r²SCAN predicts that Mg5(BO3)3F (space group Pnma) has a shortest B–O bond length of 1.37 Å, a shortest Mg–F bond length of 1.98 Å and a shortest Mg–O bond length of 2.04 Å.

r²SCAN gives the Al8Cr4Nd(110) surface (space group I4/mmm) (outermost layer 2 Al, subsurface 2 Al and NdCr2) a work function Φ of 4.49 eV.

r²SCAN predicts that the (001) surface of SmCu2Sn2 (space group P4/nmm) (ending in Cu over 2 Sn) has a work function Φ of 4.06 eV.

r²SCAN gives the (110) surface of LiBa2OsO6 (space group Fm-3m) (ending in 2 O over LiBa2OsO2) an isotropic surface stress f (tensile positive) of 0.3 N/m.

r²SCAN with HSE06 band edges gives N on O's site in PbAs2O6 (space group P-31m) a no. of unpaired e⁻ (charge +1) of 2, a no. of unpaired e⁻ (charge 0) of 1 and a no. of unpaired e⁻ (charge -1) of 0.00.

r²SCAN with HSE06 band edges predicts that a native oxygen interstitial (O(i)) in FMoO4Tm (space group C2/m) (remark: further charges may be stable; 4f levels left out) has a (2+/+) CTL above the VBM of 0.41 eV, a (2+/+) CTL below the CBM of 4.80 eV, a (+/0) CTL above the VBM of 1.24 eV, a (+/0) CTL below the CBM of 3.98 eV, a (0/2−) CTL above the VBM of 3.08 eV and a (0/2−) CTL below the CBM of 2.14 eV.

HSE06 gives a native oxygen interstitial (O(i)) in DyI3O9 (space group P21/c) (remark: 4f levels left out) a (0/2−) CTL above the VBM of 2.69 eV and a (0/2−) CTL below the CBM of 2.21 eV.

HSE06 predicts that an interstitial hydrogen atom (H(i)) in AsNa3S3 (space group P213) has a (+/0) CTL above the VBM of 1.78 eV, a (+/0) CTL below the CBM of 1.65 eV, a (0/−) CTL above the VBM of 1.98 eV and a (0/−) CTL below the CBM of 1.45 eV.